First-principles data

TaVCN in R3m; DFT (PBE); volume 10.0 Å³/atom